Calculated properties

Ba2TaNbO6 (barium tantalum niobium oxide) (Fm-3m, #225)
functional: HSE06
remark: doubtful: it includes the strain energy of another functional's geometry
mixing energy relative to BaNbO3 and BaTaO3 in the Pm-3m structure: -6.506 meV/atom